Task: estimate the HSE06 hybrid DFT result for As(O) in bixbyite indium(III) oxide (space group No. 206) (spin state with total moment 1 μB for defect charge +4 and 0 μB for defect charge +3) (remark: it has rearranged away from the named sites; one charge is never the lowest (negative U); from an extrapolated curve; such barriers missed their lab check, and real ones can be far lower).
Answer: classical electron-capture energy barrier from the crossing of the configuration-coordinate curves, initial charge +4 0.02 eV

Task: estimate the HSE06 hybrid DFT result for Ni(Mg) in rock-salt magnesium oxide (spin state with total moment 1 μB for defect charge +1 and 2 μB for defect charge 0) (remark: the carrier changes its orbital on the way; from an extrapolated curve; such barriers missed their lab check, and real ones can be far lower).
Answer: classical hole-capture energy barrier from the crossing of the configuration-coordinate curves, initial charge 0 0.02 eV

Task: estimate the r2SCAN meta-GGA result for V(Sn) in rutile tin dioxide (μ_tot(q = 0) = 0 μB, μ_tot(q = -1) = 1 μB, q = 0 in a metastable atomic configuration) (remark: the same atoms are lower as another defect; a lower electronic state was found; one vibration describes it poorly; from an extrapolated curve; such barriers missed their lab check, and real ones can be far lower).
Answer: classical electron-capture energy barrier from the crossing of the configuration-coordinate curves, initial charge 0 0.44 eV

Task: estimate the HSE06 hybrid DFT result for F on O's site next to Ti on Hf's site in monoclinic HfO2 (space group P21/c) (on the O site with 3 Hf neighbours at a mean 2.08 Å, net spin 1 μB at charge 0 and 2 μB at charge -1) (remark: such barriers missed their lab check, and real ones can be far lower).
Answer: classical electron-capture energy barrier from the crossing of the configuration-coordinate curves, initial charge 0 0.01 eV and Marcus barrier for conduction-band electron capture by the 0 charge state 0.01 eV

Q: What does DD-r²SCAN give for Na on Zn's site next to a vacancy of O in wurtzite ZnO (space group P63mc) (net spin 0 μB at charge +1 and 1 μB at charge 0) (remark: one charge is never the lowest (negative U); from an extrapolated curve; such barriers missed their lab check, and real ones can be far lower)?
A: The classical electron-capture energy barrier from the crossing of the configuration-coordinate curves, initial charge +1 is 0.08 eV, the Marcus barrier for conduction-band electron capture by the +1 charge state is 0.10 eV and the ΔEb for h⁺ capture (Marcus), initial charge state 0 is 0.58 eV.

Q: What does DD-r²SCAN give for the V(Si)–As(Si) pair in 4H-silicon carbide (space group No. 186) (h and k Si sites, moment 2 μB for q = +1 and 3 μB for q = 0, metastable structure for q = +1) (remark: the same atoms are lower as another defect; may be a broken-symmetry spin state; the spin is unsure; such barriers missed their lab check, and real ones can be far lower)?
A: The classical hole-capture energy barrier from the crossing of the configuration-coordinate curves, initial charge 0 is 0.34 eV and the ΔEb for h⁺ capture (Marcus), initial charge state 0 is 0.37 eV.

Q: What does DD-r²SCAN give for the C(i)–Zn(Si) pair in diamond cubic silicon (space group No. 227) (μ_tot(q = -1) = 1 μB, μ_tot(q = -2) = 0 μB, q = -1 in a metastable atomic configuration) (remark: the same atoms are lower as another defect; such barriers missed their lab check, and real ones can be far lower)?
A: The classical electron-capture energy barrier from the crossing of the configuration-coordinate curves, initial charge -1 is 0.01 eV, the Marcus barrier for conduction-band electron capture by the -1 charge state is 0.01 eV and the ΔEb for h⁺ capture (Marcus), initial charge state -2 is 2.12 eV.

Q: What does DD-r²SCAN give for a vacancy of Sr in tetragonal SrTiO3 (space group I4/mcm) (net spin 1 μB at charge -1 and 0 μB at charge -2) (remark: one charge is never the lowest (negative U); depends on the cell's size; may include a distortion of the host itself; such barriers missed their lab check, and real ones can be far lower)?
A: The classical electron-capture energy barrier from the crossing of the configuration-coordinate curves, initial charge -1 is 0.80 eV.

Task: estimate the HSE06 hybrid DFT result for Cr(Ge) in rutile germania (space group No. 136) (spin state with total moment 1 μB for defect charge +1 and 2 μB for defect charge 0) (remark: such barriers missed their lab check, and real ones can be far lower).
Answer: classical electron-capture energy barrier from the crossing of the configuration-coordinate curves, initial charge +1 2.25 eV, classical hole-capture energy barrier from the crossing of the configuration-coordinate curves, initial charge 0 0.10 eV and ΔEb for h⁺ capture (Marcus), initial charge state 0 0.10 eV

Task: estimate the HSE06 hybrid DFT result for the V(N)–P(Si) pair in beta-silicon nitride (space group No. 176) (nitrogen site having 3 silicon neighbours, mean distance 1.74 Å, excess of spin-up over spin-down worth 0 μB at charge -2 and 1 μB at charge -3) (remark: it has rearranged away from the named sites; such barriers missed their lab check, and real ones can be far lower).
Answer: classical electron-capture energy barrier from the crossing of the configuration-coordinate curves, initial charge -2 0.01 eV and Marcus barrier for conduction-band electron capture by the -2 charge state 0.01 eV

Q: What does HSE06 hybrid DFT give for the S(O)–F(O) pair in α-quartz silica (space group No. 154) (μ_tot(q = 0) = 1 μB, μ_tot(q = -1) = 0 μB, q = -1 in a metastable atomic configuration) (remark: one charge is never the lowest (negative U); one vibration describes it poorly; such barriers missed their lab check, and real ones can be far lower)?
A: The classical electron-capture energy barrier from the crossing of the configuration-coordinate curves, initial charge 0 is 0.09 eV, the Marcus barrier for conduction-band electron capture by the 0 charge state is 0.00 eV and the ΔEb for h⁺ capture (Marcus), initial charge state -1 is 1.39 eV.

Q: What does HISS give for Cu(Ti) in anatase titanium dioxide (space group No. 141) (spin state with total moment 4 μB for defect charge +1 and 3 μB for defect charge 0) (remark: the same atoms are lower as another defect; a real capture probably passes through an excited state; from an extrapolated curve; such barriers missed their lab check, and real ones can be far lower)?
A: The classical electron-capture energy barrier from the crossing of the configuration-coordinate curves, initial charge +1 is 1.19 eV.

Q: What does HISS give for Ta(i) in wurtzite gallium nitride (μ_tot(q = +4) = 1 μB, μ_tot(q = +3) = 0 μB, q = +3 in a metastable atomic configuration) (remark: the same atoms are lower as another defect; an unsure charge correction; such barriers missed their lab check, and real ones can be far lower)?
A: The classical electron-capture energy barrier from the crossing of the configuration-coordinate curves, initial charge +4 is 1.41 eV, the Marcus barrier for conduction-band electron capture by the +4 charge state is 0.14 eV, the classical hole-capture energy barrier from the crossing of the configuration-coordinate curves, initial charge +3 is 0.00 eV and the ΔEb for h⁺ capture (Marcus), initial charge state +3 is 0.03 eV.

Task: estimate the r2SCAN meta-GGA result for Co on Si's site in Si2N2O (space group Cmc21) (net spin 5 μB at charge 0 and 4 μB at charge -1) (remark: such barriers missed their lab check, and real ones can be far lower).
Answer: classical hole-capture energy barrier from the crossing of the configuration-coordinate curves, initial charge -1 0.18 eV and ΔEb for h⁺ capture (Marcus), initial charge state -1 0.16 eV

Q: What does HSE06 hybrid DFT give for Re on Al's site in wurtzite AlN (space group P63mc) (net spin 1 μB at charge +3 and 2 μB at charge +2) (remark: such barriers missed their lab check, and real ones can be far lower)?
A: The classical hole-capture energy barrier from the crossing of the configuration-coordinate curves, initial charge +2 is 0.01 eV and the ΔEb for h⁺ capture (Marcus), initial charge state +2 is 0.01 eV.

Q: What does HISS give for Re(Ga) in beta-gallium(III) oxide (gallium site having 6 oxygen neighbours, mean distance 2.00 Å, excess of spin-up over spin-down worth 2 μB at charge +2 and 3 μB at charge +1) (remark: the carrier changes its orbital on the way; the host also self-traps holes; from an extrapolated curve; such barriers missed their lab check, and real ones can be far lower)?
A: The classical hole-capture energy barrier from the crossing of the configuration-coordinate curves, initial charge +1 is 0.28 eV.